1. bare Ni(111) surface, surface Ni atom (bonded to 9 Ni, and to C and Co of the adsorbate; 0.1 Å above the adsorbate-free surface's top heavy atom) beside the adsorbed product of the step CoCp(CO)2 → Co(C5H5)(CO)* + CO*, adsorbed at a surface density of 1.20 × 10¹⁴ per cm²: r2SCAN on r2SCAN+rVV10 geometries (remark: the product may have lower forms) atoms-in-molecules (AIM) charge on Ni in the ground state 0.04 e, Bader charge on core-ionised Ni, counting the hole's positive charge 0.21 e, ground-state spin moment on the nickel atom 0.49 μB, on-site spin magnetic moment μ_s of Ni (XPS final state, with core hole) -0.03 μB